Simulation summary

When Sc2Ni3Ge5 (scandium nickel germanide) in Cmc21, orthorhombic is calculated with r2SCAN, the volume is 15.1 Å³/atom. When Zn8Al15VO32 (zinc aluminum vanadium oxide) in R-3m, rhombohedral is calculated with r2SCANh, the volume is 9.4 Å³/atom.